Computed values

L12 Co3Ti; PBE; net magnetic moment μ 0.69 μB/atom
TaCrC2 [P4/mmm, #123]; LDA; net magnetic moment μ 0.34 μB/atom
Ba2Hf2N3F3 [P-4m2]; PBEsol; ΔEf -2.39 eV/atom
LiAg3 [I4/mmm], +1% biaxial strain in the (001) plane; SevenNet-0 (machine-learned potential); mean atomic volume 17.4 Å³/atom
CrLaTeO6 [P-31c, #163], +1.5% [11-20] uniaxial strain; PBEsol; net magnetic moment μ 0.33 μB/atom
BaSrHf2O6 [Fm-3m], on the lattice of BaSrTi2O6; PBEsol; hole effective mass (harmonic mean over directions) 0.549 mₑ
platinum dioxide, isolated sheet, biaxial strain ε∥ = -1.6%; HSE06@PBE; valence band maximum below the vacuum level 8.12 eV
PdCo3Fe4 [Cmmm, #65]; MACE-MPA-0 (machine-learned potential); lowest zone-center optical phonon frequency (negative if imaginary) 111.9 cm⁻¹